First-principles data

Q: What does hybrid DFT (HSE06) give for an In-for-Ga substitution complexed with a N vacancy defect in gallium nitride (charge +2, spin 1/2, about Cs symmetry, nucleus: N with 3 Ga at 1.92 to 1.95 Å and 1 In at 2.11 Å, 2.11 Å from the atom with the most spin)?
A: The isotropic ¹⁴N hfcc is 5.04 MHz, the axial part b of the ¹⁴N hyperfine interaction (A∥ = a_iso + 2b) is 2.68 MHz, the e²Qq/h (¹⁴N) is 0.74 MHz, the EFG asymmetry (V_xx − V_yy)/V_zz is 0.11, the net spin within the atom's Voronoi cell is 0.050 electrons and the integrated s spin density inside the atomic PAW sphere is 0.002 electrons.

Task: estimate the PBEsol on HSE06 geometries result for a vanadium-for-Si substitution in β-silicon nitride (charge -1, spin 1, about Cs symmetry, nucleus: N with 2 Si at 1.69 Å and 1 V at 1.94 Å, 1.94 Å from the atom with the most spin).
Answer: isotropic ¹⁴N hfcc -4.79 MHz, axial part b of the ¹⁴N hyperfine interaction (A∥ = a_iso + 2b) 0.08 MHz and net spin within the atom's Voronoi cell 0.035 electrons

Task: estimate the PBEsol on HSE06 geometries result for a Ta-for-Hf substitution complexed with an interstitial N atom in monoclinic hafnium oxide (charge +1, spin 1/2, about C1 symmetry, nucleus: N with 1 O at 1.34 Å, 1 Ta at 2.10 Å and 2 Hf at 2.20 to 2.44 Å, part of the defect and with the most spin) (remark: this charge is never the stable one).
Answer: isotropic ¹⁴N hfcc 9.84 MHz, axial part b of the ¹⁴N hyperfine interaction (A∥ = a_iso + 2b) 24.9 MHz, e²Qq/h (¹⁴N) -4.38 MHz and net spin within the atom's Voronoi cell 0.475 electrons

Task: estimate the DD-PBE0 on HSE06 geometries result for Be on Al's site next to Zn on Al's site in wurtzite AlN (space group P63mc) (charge -1, spin 1/2, about Cs symmetry, nucleus: N with 4 Al at 1.88 to 1.90 Å, 2.92 Å from the atom with the most spin, mean of 2 alike).
Answer: isotropic ¹⁴N hfcc 2.23 MHz, axial part b of the ¹⁴N hyperfine interaction (A∥ = a_iso + 2b) 1.78 MHz, e²Qq/h (¹⁴N) 0.15 MHz and net spin within the atom's Voronoi cell 0.030 electrons

Task: estimate the r²SCAN on HSE06 geometries result for a B-on-N antisite complexed with a Be-for-B substitution in h-boron nitride (space group #194) (at the measured lattice, charge 0, spin 1/2, about Cs symmetry, nucleus: N with 3 B at 1.45 Å, 3.3 Å from the atom with the most spin) (remark: in a test radical the isotropic part was over 25% off the all-electron value).
Answer: isotropic ¹⁴N hfcc 2.85 MHz and axial part b of the ¹⁴N hyperfine interaction (A∥ = a_iso + 2b) 0.78 MHz

Q: What does PBEsol on HSE06 geometries give for a N-for-C substitution complexed with a Ti-for-Si substitution in 4H-silicon carbide (4H polytype, charge 0, spin 1/2, on the hexagonal site of C and the quasi-cubic site of Si, about Cs symmetry, nucleus: N with 3 Si at 1.83 Å and 1 Ti at 2.11 Å, part of the defect, 2.11 Å from the atom with the most spin)?
A: The isotropic ¹⁴N hfcc is 0.81 MHz, the axial part b of the ¹⁴N hyperfine interaction (A∥ = a_iso + 2b) is 0.86 MHz, the e²Qq/h (¹⁴N) is -1.65 MHz and the net spin within the atom's Voronoi cell is 0.032 electrons.